Computed values

According to r2SCAN, MnNb$_{4}$S$_{8}$ (manganese niobium sulfide) (space group P6$_{3}$/mmc, No. 194) has an electric field gradient V$_{zz}$ at Mn of -2.23 ×10²¹ V/m², an asymmetry parameter η of the Mn EFG tensor of 0.00, an unsigned quadrupole coupling constant (QCC) of Mn of 17.8 MHz and a highest Mn NQR frequency of 5.33 MHz.

According to r2SCAN+U, KFeCl$_{3}$ (potassium iron chloride) (space group Pnma, No. 62) has a mean Fe spin moment together with the spin it induces in its surroundings of 4 μB.

At the r2SCAN+rVV10 level, C$_{30}$H$_{22}$ (space group P$\bar{1}$, No. 2) shows an electron DOS effective mass of 11 m0, an effective conduction band density of states (300 K) of 9.3e+20 cm^-3, an energy separation to the next conduction band of 0.33 eV, an effective hole mass of 3.4 m0, a valence-band density-of-states effective mass of 4.8 m0 and an effective density of states in the valence band at room temperature of 2.6e+20 cm^-3.

According to r2SCAN, LiCaMnH$_{8}$ (lithium calcium manganese hydride) (space group I$\bar{4}$, No. 82) has an average Bader volume of Li of 3.8 Å3, an average Bader volume of Ca of 13.2 Å3, an average Bader volume of Mn of 9.5 Å3 and an average Bader volume of H of 8.2 Å3.

At the r2SCAN level, Ta4CoB (space group P4/mcc) shows a mean Bader effective charge Q$_{B}$ of Ta of 0.70 e, a mean Bader effective charge Q$_{B}$ of Co of -1.26 e and a mean Bader effective charge Q$_{B}$ of B of -1.55 e.

According to r2SCAN+U+rVV10, NiF$_{3}$ (nickel fluoride) (space group C2/m, No. 12) has a ΔE$_{f}$ of -1.76 eV per atom.

According to r2SCAN+U, LiAgNiF$_{4}$ (lithium silver nickel fluoride) (space group Imma, No. 74) has an electric field gradient V$_{zz}$ at Li of 0.21 ×10²¹ V/m², an asymmetry parameter η of the Li EFG tensor of 0.37, an unsigned quadrupole coupling constant (QCC) of Li of 0.204 MHz, a highest Li NQR frequency of 0.104 MHz, an electric field gradient V$_{zz}$ at Ag of 6.72 ×10²¹ V/m² and an asymmetry parameter η of the Ag EFG tensor of 0.04.

According to r2SCAN, Pb$_{3}$Zn$_{3}$WO$_{6}$(PO$_{4}$)$_{2}$ (space group P321, No. 150) has an elastic constant C$_{11}$ of 122 GPa, an elastic constant C$_{12}$ of 57.8 GPa, an elastic constant C$_{13}$ of 65.8 GPa, an elastic constant C$_{33}$ of 141 GPa, an elastic constant C$_{44}$ of 30.1 GPa and an elastic constant C$_{14}$ of 0.1 GPa.

At the r2SCAN level, intermetallic Ta$_{2}$V$_{3}$Mo$_{4}$ (space group C2/m, No. 12) shows an electric field gradient V$_{zz}$ at Ta of 4.97 ×10²¹ V/m², an asymmetry parameter η of the Ta EFG tensor of 0.46, an unsigned quadrupole coupling constant (QCC) of Ta of 381 MHz and a highest Ta NQR frequency of 79.8 MHz.

According to r2SCAN, Ba$_{3}$MgRu$_{2}$O$_{9}$ (barium magnesium ruthenium oxide) (space group P6$_{3}$/mmc, No. 194) has an unsigned quadrupole coupling constant (QCC) of Ru of 8.47 MHz and a highest Ru NQR frequency of 2.54 MHz.

At the r2SCAN+rVV10 shifted to the HSE06 gap level, Rb$_{2}$PbTh$_{2}$Te$_{6}$ (rubidium lead thorium telluride) (space group C2/m, No. 12) shows a n(0) of 2.57, an ion-clamped dielectric constant of 6.61, a refractive index at 589 nm of 2.90, a Δn(λ → ∞) of 0.269, a Δn at 589 nm of 0.449 and an energy at which direct absorption first reaches 1 per micrometre of 2.72 eV.

At the r2SCAN with spin–orbit coupling level, C$_{8}$H$_{12}$N$_{2}$O$_{3}$ (space group P$\bar{1}$, No. 2) shows a spin splitting ΔE$_{VB}$ of 0.00 meV, a valence-band spin-splitting strength α$_{v}$ of 0.00 eV Å, a spin-splitting energy ΔE (CB) of 0.00 meV and a CB spin-splitting coefficient α of 0.00 eV Å.

According to r2SCAN+rVV10, Na$_{2}$H$_{2}$P$_{2}$O$_{7}$·6H$_{2}$O (space group C2/c, No. 15) has a shear modulus G of 14.7 GPa, a tensile modulus of 38.2 GPa, a Poisson coefficient of 0.29, a density ρ of 1.98 g/cc, a bulk modulus of 30.7 GPa and a universal anisotropic index of 0.40. Experiment gives Na2H2P2O7·6H2O (C2/c) a density of 1.85 g/cm³.

At the r2SCAN level, PbAcAg2F8 (space group P-1) shows a ρλ figure of merit along the worst transport axis of 204 ×10⁻¹⁶ Ω m² and a current spin polarisation P of -100 %.

At the r2SCAN+rVV10 level, C$_{6}$H$_{6}$BrClKNO$_{3}$S (space group P2$_{1}$/c, No. 14) shows an electron band mass of 3.80 m0.

According to r2SCAN, TiV2Ru5B2 (space group P4/mbm) has a plasma energy of 2.35 eV, a root mean square (RMS) electron velocity on the Fermi surface of 3.33 ×10⁵ m/s, a product of electrical resistivity ρ and carrier mean free path λ of 31.3 ×10⁻¹⁶ Ω m², a minimum plasma frequency of 1.33 eV, a maximum Drude plasma frequency of 3.60 eV and a ρλ along the most favorable axis of 13.6 ×10⁻¹⁶ Ω m².